Computed values

La<sub>2</sub>Tm<sub>3</sub>Ru<sub>2</sub> (310) (space group C2/c)
functional: PBEsol
specific surface energy: 1.1 J/m^2

Ba<sub>3</sub>SrAg<sub>8</sub>Si<sub>4</sub>S<sub>16</sub> (103) (space group P-42m)
functional: r2SCAN+rVV10
specific surface energy: 0.7 J/m^2